Computed values

## MgAl2O3(TeO3) (R-3)
r²SCAN+rVV10 results
net magnetization: 0.00 μB/atom

## Mn2Au3 (I4/mmm)
r2SCAN results
net magnetization: 0.00 μB/atom

## Ba2CaWO6 (I4/m)
r2SCAN results
net magnetization: 0.00 μB/atom

## Al3CrO6 (P-1)
r²SCAN+U results
net magnetization: 0.00 μB/atom

## GePN3 (P21)
r²SCAN+rVV10 results
net magnetization: 0.00 μB/atom

## PrSI (P21/c)
PBE results
remark: 4f moments left out
net magnetization: 0.00 μB/atom

## SrLaCoFeO6 (R-3)
r²SCAN+U results
net magnetization: 0.60 μB/atom

## h-ZrRuP (P-62m)
PBE results
net magnetization: 0.00 μB/atom

## AgMn2FeS4 (I-42m)
HSE06 results
net magnetization: 0.62 μB/atom

## RbSbF6 (P63mc)
PBE results
net magnetization: 0.00 μB/atom

## YMn2O4 (I41/a)
r2SCAN results
net magnetization: 0.00 μB/atom

## MgI2 (P-3m1)
PBE results
net magnetization: 0.00 μB/atom